First-principles data

Compound	Case	Method	Remark	I_IR per cell (E ⊥ surface) [km/mol]
Si(100)-(2×1):H with one H bonded to each Si of every dimer	band of the Si-H stretch of SiH bonded to three Si (2 modes per cell) at the reacting site before the step Si-H* + SiMe3Cl → Si-SiMe3* + HCl, 1.2 nm² per periodic cell	rev-vdW-DF2	not checked against measurements	34